{"compound": "hydroxylated α-cristobalite SiO2(101) (single silanols, 4.9 OH/nm²)", "system": "band of the O-H stretch of hydrogen-bonded OH bonded to Si (one mode per cell) at the reacting site after the step O-HfCl3* + tBuOH → O-HfCl2(OtBu)* + HCl (earlier: HfCl4 binds at O-H and loses Cl as HCl), 1.6 nm² cell", "method": "rev-vdW-DF2", "remark": "such values missed their lab check in r2SCAN+rVV10; the product may have lower forms", "harmonic vibrational wavenumber ν̃ [cm^-1]": 3200}
{"compound": "β-Si3N4(0001) surface terminated with 6.0 NH2 and 6.0 NH per nm²", "system": "band of the bend of NH bonded to two Si (one mode per cell) at the reacting site after the step N-H* + SiPh(OMe)3 → N-SiPh(OMe)2* + MeOH, 1.5 nm² cell", "method": "PBEsol", "remark": "such values missed their lab check in r2SCAN+rVV10; the product may have lower forms", "harmonic vibrational wavenumber ν̃ [cm^-1]": 1209}
{"compound": "OH-covered monoclinic HfO2(-111) (2.3 terminal OH nm⁻², 2.3 bridging OH nm⁻²)", "system": "band of the O-H stretch of OH bonded to two Hf (one mode per cell) at the reacting site after the step O-H* + O-MoO2Cl* → (O)2MoO2* + HCl (earlier: MoO2Cl2 binds at O-H and loses Cl as HCl), 1.3 nm² cell", "method": "r²SCAN+rVV10", "remark": "such values missed their lab check in r2SCAN+rVV10; other bonds also changed, which the equation doesn't show; the product may have lower forms", "harmonic vibrational wavenumber ν̃ [cm^-1]": 3836, "Morse-estimated fundamental ν01 [cm^-1]": 3649, "harmonic frequency of the deuterated isotopologue (D replacing H) [cm^-1]": 2793}
{"compound": "adsorbate-free Ru(0001)", "system": "band of the skeletal bend at N bonded to two C, Ru and Ti (2 modes per cell) at the reacting site after the step Ti(NMe2)4 → Ti(NMe2)3* + NMe2*, 1.0 nm² cell", "method": "r²SCAN+rVV10", "remark": "such values missed their lab check in r2SCAN+rVV10; the product may have lower forms", "intensity-weighted mean harmonic frequency [cm^-1]": 455, "harmonic frequency of the deuterated isotopologue (D replacing H) [cm^-1]": 398}